Computed values

[GGA-PBEsol] Mn2Co3Ni5 (P4/mmm), at the lattice parameters of Mn2Pt3Ni5: total magnetic moment per atom = 1.62 Bohr magnetons per atom
[HSE] Rb2AgCrI6 (P-3m1), spins alternating (10-11) planes: total magnetic moment per atom = 0.00 Bohr magnetons per atom